Calculated properties

Within PBEsol, Cd3F2Br4 [I4/mmm] is found to have a mean atomic volume of 29.5 Å³ per atom. Within MACE-MPA-0 (machine-learned potential), Co6TaTi [P4/mmm, #123] (+4.5% (100) biaxial strain) is found to have a mean atomic volume of 12.3 Å³ per atom. Within CHGNet 0.3.0 (machine-learned potential), GaAl7N8 [Cm] (at 2.5 GPa) is found to have a mean atomic volume of 10.6 Å³ per atom. ordered Sc0.4In0.4Al0.2N [R3m, #160] was studied in MACE-MPA-0 (machine-learned potential), where its mean atomic volume equals 11.5 Å³ per atom.